[r2SCAN+rVV10] amorphous Al2O3 (7.2 F nm⁻²), ligand transfer F* + GaCl3 → Cl* + GaFCl2, which hands Cl to a top Al atom (originally bonded to 2 O and 2 F), surface area of 1.11 nm² per cell (remark: one patch of a glass that a learned potential made; the surface is metastable, as it has a lower form): Bader charge of the reacting Al at the TS = 2.58 e, Bader charge of the reacting F at the TS = -0.81 e, Bader charge of the reacting Ga at the TS = 1.82 e, Bader charge of the reacting Cl at the TS = -0.81 e
[r2SCAN+rVV10] α-AlF3(01-12) carrying one AlF3 adspecies, ligand transfer F* + In(CH3)3 → CH3* + InF(CH3)2, which hands CH3 to the added Al atom (originally bonded to 5 F), surface area of 1.92 nm² per cell (remark: the saddle covers only part of the step): Bader charge of the reacting Al at the TS = 2.63 e, Bader charge of the reacting F at the TS = -0.87 e, Bader charge of the reacting In at the TS = 1.32 e, Bader charge of the reacting C at the TS = -0.55 e